{"compound": "monoclinic V5Mo", "space_group": "C2/m", "system": "(010)-oriented surface, 8.5-Å-thick slab", "method": "MACE-MPA-0 (machine-learned potential)", "surface energy [J/m2]": 2.5}
{"compound": "TiNiP", "space_group": "Pnma", "system": "(001) surface, 10.3 Å film", "method": "HSE06", "remark": "doubtful: it includes the strain energy of another functional's geometry", "surface energy [J/m2]": 2.5}
{"compound": "monoclinic Ba3Pd7In2", "space_group": "C2/m", "system": "(100)-oriented surface, 9.4-Å-thick slab", "method": "AM05", "remark": "doubtful: it includes the strain energy of another functional's geometry", "surface energy [J/m2]": 1.0}
{"compound": "trigonal HfPd3Al2", "space_group": "P-3m1", "system": "(10-10)-oriented surface, 3.8-Å-thick slab", "method": "r2SCAN", "surface energy [J/m2]": 1.8}
{"compound": "rhombohedral PtAu8Ag6", "space_group": "R-3", "system": "(10-11)-oriented surface, 11.7-Å-thick slab", "method": "HSE06", "remark": "doubtful: it includes the strain energy of another functional's geometry", "surface energy [J/m2]": 0.8}
{"compound": "monoclinic Mg2Nb2O7", "space_group": "C2/m", "system": "(010)-oriented surface, 8.7-Å-thick slab", "method": "r2SCAN", "surface energy [J/m2]": 0.8}
{"compound": "monoclinic ScMoO4F", "space_group": "C2/m", "system": "(001)-oriented surface, 14.8-Å-thick slab", "method": "r2SCAN", "surface energy [J/m2]": 0.4}
{"compound": "Sc5In2Al", "space_group": "I4/mmm", "system": "(100) surface, 6.7 Å film", "method": "r2SCAN+D3(BJ)-ATM", "surface energy [J/m2]": 1.3}
{"compound": "orthorhombic ordered InP0.4As0.2Sb0.4", "space_group": "Imm2", "system": "(100)-oriented surface, 6.5-Å-thick slab", "method": "LDA", "remark": "doubtful: it includes the strain energy of another functional's geometry", "surface energy [J/m2]": 0.6}
{"compound": "orthorhombic Pb3Sn2Se5", "space_group": "Immm", "system": "(001)-oriented surface, 10.7-Å-thick slab", "method": "r2SCAN", "surface energy [J/m2]": 0.5}
{"compound": "monoclinic Rb2NbF2Br4", "space_group": "C2/m", "system": "(110)-oriented surface, 5.9-Å-thick slab", "method": "PET-MAD-S 1.6 (machine-learned potential)", "surface energy [J/m2]": 0.1}
{"compound": "tetragonal Sr2Ca2SbBiO", "space_group": "I4mm", "system": "(100)-oriented surface, 9.5-Å-thick slab", "method": "LDA", "remark": "doubtful: it includes the strain energy of another functional's geometry", "surface energy [J/m2]": 1.0}
{"compound": "NaH", "space_group": "Fm-3m", "system": "(001) surface, 7.2 Å film", "method": "PET-OMAD-S (machine-learned potential)", "surface energy [J/m2]": 0.2}
{"compound": "MgHN", "space_group": "Ama2", "system": "(110) surface, 5.3 Å film", "method": "HSE06", "surface energy [J/m2]": 1.0}
{"compound": "orthorhombic Hf3Ni2Zn9", "space_group": "Immm", "system": "(010)-oriented surface, 9.1-Å-thick slab", "method": "PBEsol", "surface energy [J/m2]": 1.6}
{"compound": "tetragonal AgHg2AlSe4", "space_group": "I-42m", "system": "(100)-oriented surface, 9.0-Å-thick slab", "method": "PET-OMat-S (machine-learned potential)", "surface energy [J/m2]": 0.2}